{"formula": "a-Al2O3 with an OH site density of 7.2 sites/nm²", "case": "(dimethylamino)dimethyl(3,3,3-trifluoropropyl)silane adsorbed, slab cell with a surface area of 1.11 nm²", "xc": "transition-state theory on ωB97M-V//r2SCAN+rVV10", "remark": "not checked against measurements; one patch of a glass that a learned potential made; the slab has a lower form", "Arrhenius activation energy Ea,des for desorption of the intact molecule, T = 250 °C [eV]": 1.43, "base-10 logarithm of the rate constant for desorption of the intact molecule in s⁻¹ at 150 °C": 3.9, "base-10 logarithm of the rate constant for desorption of the intact molecule in s⁻¹ at 250 °C": 7.2, "base-10 logarithm of the rate constant for desorption of the intact molecule in s⁻¹ at 350 °C": 9.4, "base-10 logarithm of the rate constant for desorption of the intact molecule in s⁻¹ at 450 °C": 11.0}
{"formula": "a-SiO2 with an OH site density of 4.1 sites/nm²", "case": "NH3 adsorbed on a full inhibitor layer of acetic acid (bound by AcOH + OH* → C2H3O2* + H2O; 3.4 per nm²), slab cell with a surface area of 1.45 nm²", "xc": "transition-state theory on ωB97M-V//r2SCAN+rVV10", "remark": "r2SCAN+rVV10 missed its lab check on layers' densities and losses; one patch of a glass that a learned potential made; the slab has a lower form", "Arrhenius activation energy Ea,des for desorption of the intact molecule, T = 250 °C [eV]": 0.38, "base-10 logarithm of the rate constant for desorption of the intact molecule in s⁻¹ at 150 °C": 11.1, "base-10 logarithm of the rate constant for desorption of the intact molecule in s⁻¹ at 250 °C": 12.0, "base-10 logarithm of the rate constant for desorption of the intact molecule in s⁻¹ at 350 °C": 12.5, "base-10 logarithm of the rate constant for desorption of the intact molecule in s⁻¹ at 450 °C": 12.9}
{"formula": "amorphous Si3N4 with 4.3 NH2 and 4.3 NH per nm²", "case": "GeCl4 adsorbed, 1.16 nm² cell", "xc": "transition-state theory on ωB97M-V//r2SCAN+rVV10", "remark": "not checked against measurements; includes a surface proton's move; one patch of a glass that a learned potential made; the slab has a lower form", "Arrhenius activation energy Ea,des for desorption of the intact molecule, T = 250 °C [eV]": 0.98, "base-10 logarithm of the rate constant for desorption of the intact molecule in s⁻¹ at 150 °C": 5.2, "base-10 logarithm of the rate constant for desorption of the intact molecule in s⁻¹ at 250 °C": 7.5, "base-10 logarithm of the rate constant for desorption of the intact molecule in s⁻¹ at 350 °C": 9.0, "base-10 logarithm of the rate constant for desorption of the intact molecule in s⁻¹ at 450 °C": 10.1}
{"formula": "pristine W(110)", "case": "tetrakis(tert-butoxo)hafnium adsorbed on a full inhibitor layer of pyridine (bound by pyridine → C5H4N* + ½ H2; 4.7 per nm²), less one molecule per cell,, slab cell with a surface area of 1.48 nm²", "xc": "transition-state theory on rev-vdW-DF2//r2SCAN+rVV10", "remark": "not checked against measurements; with estimated vibrations", "Arrhenius activation energy Ea,des for desorption of the intact molecule, T = 250 °C [eV]": 1.02, "base-10 logarithm of the rate constant for desorption of the intact molecule in s⁻¹ at 150 °C": 8.6, "base-10 logarithm of the rate constant for desorption of the intact molecule in s⁻¹ at 250 °C": 11.0, "base-10 logarithm of the rate constant for desorption of the intact molecule in s⁻¹ at 350 °C": 12.5}
{"formula": "bare Mo(110)", "case": "MoCl5 adsorbed on a full inhibitor layer of 1-hexyne (bound by BuCCH → C6H9* + ½ H2; 5.9 per nm²), 1.54 nm² cell", "xc": "transition-state theory on r2SCAN+rVV10", "remark": "not checked against measurements; the adsorbed precursor is ionized, so this holds only at about one per cell; with estimated vibrations", "Arrhenius activation energy Ea,des for desorption of the intact molecule, T = 400 °C [eV]": 0.98, "log10 of the frequency factor for molecular desorption in s⁻¹ at 400 °C": 16.8, "base-10 logarithm of the rate constant for desorption of the intact molecule in s⁻¹ at 250 °C": 7.4, "base-10 logarithm of the rate constant for desorption of the intact molecule in s⁻¹ at 400 °C": 9.5, "base-10 logarithm of the rate constant for desorption of the intact molecule in s⁻¹ at 550 °C": 10.9}
{"formula": "pristine Ru(0001)", "case": "tetraisopropoxohafnium adsorbed on a full inhibitor layer of (dimethylamino)trimethylsilane (bound by SiMe3(NMe2) → SiC5H14N* + ½ H2; 1.9 per nm²), less one molecule per cell,, slab cell with a surface area of 1.57 nm²", "xc": "transition-state theory on rev-vdW-DF2//r2SCAN+rVV10", "remark": "not checked against measurements; with estimated vibrations", "Arrhenius activation energy Ea,des for desorption of the intact molecule, T = 250 °C [eV]": 1.68, "base-10 logarithm of the rate constant for desorption of the intact molecule in s⁻¹ at 150 °C": 1.5, "base-10 logarithm of the rate constant for desorption of the intact molecule in s⁻¹ at 250 °C": 5.4, "base-10 logarithm of the rate constant for desorption of the intact molecule in s⁻¹ at 350 °C": 8.0}
{"formula": "a-HfO2 with an OH site density of 6.7 sites/nm²", "case": "tetrakis(dimethylamido)hafnium adsorbed on a full inhibitor layer of methoxytrimethylsilane (bound by SiMe3(OMe) + H* → SiC3H9* + CH4O; 2.5 per nm²), less one molecule per cell,, slab cell with a surface area of 1.19 nm²", "xc": "transition-state theory on ωB97M-V//r2SCAN+rVV10", "remark": "not checked against measurements; one patch of a glass that a learned potential made; with estimated vibrations", "Arrhenius activation energy Ea,des for desorption of the intact molecule, T = 250 °C [eV]": 1.01, "base-10 logarithm of the rate constant for desorption of the intact molecule in s⁻¹ at 150 °C": 7.0, "base-10 logarithm of the rate constant for desorption of the intact molecule in s⁻¹ at 250 °C": 9.3, "base-10 logarithm of the rate constant for desorption of the intact molecule in s⁻¹ at 350 °C": 10.9}
{"formula": "clean TiN (100) facet", "case": "bis(ethylcyclopentadienyl)ruthenium adsorbed on a full inhibitor layer of dichlorodimethylsilane (bound by SiMe2Cl2 → SiC2H6Cl* + Cl*; 1.7 per nm²), less one molecule per cell,, slab cell with a surface area of 1.78 nm²", "xc": "transition-state theory on rev-vdW-DF2//r2SCAN+rVV10", "remark": "not checked against measurements; with estimated vibrations", "Arrhenius activation energy Ea,des for desorption of the intact molecule, T = 250 °C [eV]": 1.09, "base-10 logarithm of the rate constant for desorption of the intact molecule in s⁻¹ at 150 °C": 5.3, "base-10 logarithm of the rate constant for desorption of the intact molecule in s⁻¹ at 250 °C": 7.8, "base-10 logarithm of the rate constant for desorption of the intact molecule in s⁻¹ at 350 °C": 9.4}